formula & case & method & remark & mean ICOHP of the intact back bonds to Mo before the modification (surface Mo bonded to 2 S of the added atoms) [eV] & mean ICOHP of the intact back bonds to Mo after the modification (surface Mo bonded to 2 S of the added atoms) [eV] \\
\hline
initially clean Mo(211) after adsorption of 8.3 S atoms per nm² & 0.97 nm² cell & r2SCAN+rVV10 & a rebuilt layer, which a real surface needn't reach; from a provisional projection; r2SCAN+rVV10's magnetism here may be an artefact & -2.27 & -1.98 \\